Computed values

At the HSE06 on r2SCAN geometries level, V_Ga at the P core of the 90° Lomer dislocation in GaP [F-43m, #216] (Burgers vector 1/2⟨110⟩, line along ⟨110⟩, glide plane (001), core structure: 5/7 ring, one defect per 15.4 Å of line) (remark: not checked against measurements; the crystal between the cell's cores is strongly sheared) shows a thermodynamically stable defect charge state at the core, midgap Fermi level of -1 e, a lowest-formation-energy charge state in the bulk crystal, EF at midgap of -2 e, a charge transition level ε(+3/+1) in the bulk, relative to the VBM of 0.37 eV, a charge transition level ε(+1/-2) in the bulk, relative to the VBM of 1.01 eV and a charge transition level ε(-2/-3) in the bulk, relative to the VBM of 1.12 eV.